DFT results

Calculations on intermetallic RhPd (space group P4/mmm, No. 123) (on the lattice of RhNi) with GGA-PBEsol yield a ρph(300 K) in the ab plane of 3.688 μΩ-cm, a ρc (phonon-limited, 300 K) of 3.464 μΩ-cm, an electron-phonon interaction constant lambda of 0.280 and an electron mean free path λ (300 K) of 11.02 nm.
Calculations on MgCd2ZnSe4 (space group R3m) with rMGGAC yield a hole conductivity effective mass (directional harmonic mean) of 0.485 m0.
Calculations on delta-AuSn (+1% uniaxial strain along [0001], other dimensions held) with HSE06 hybrid DFT (remark: without LO-TO splitting) yield a maximum zone-center phonon frequency (no LO-TO splitting) of 145 cm⁻¹.
With PET-MAD-S 1.6 (machine-learned potential), we obtain for zirconium gallium carbide (Zr3GaC) (space group Pm-3m, No. 221) a polycrystalline P-wave velocity of 6.046 km s⁻¹, an isotropic aggregate VS of 3.528 km s⁻¹ and an elastic Debye temperature θD of 442.0 K.
With HSE06 hybrid DFT, we obtain for Nb2ZnC (space group P63/mmc) (+1% biaxial strain in the (10-10) plane) (remark: without LO-TO splitting) a maximum zone-center phonon frequency (no LO-TO splitting) of 684 cm⁻¹.
Calculations on magnesium zinc oxide (Mg3ZnO4) (space group C2/m, No. 12) (+0.8% biaxial strain in the (010) plane) with mTASK yield a computed lowest direct bandgap of 5.724 eV.
With r2SCAN meta-GGA, we obtain for intermetallic Fe6CoNi2Pd3 (space group C2/m, No. 12) a compression modulus of 179 GPa.
Calculations on CsKSeS (space group P3m1, No. 156) with r2SCAN meta-GGA (remark: doubtful: two programs disagree under PBEsol) yield a hole conductivity effective mass (directional harmonic mean) of 2.895 m0.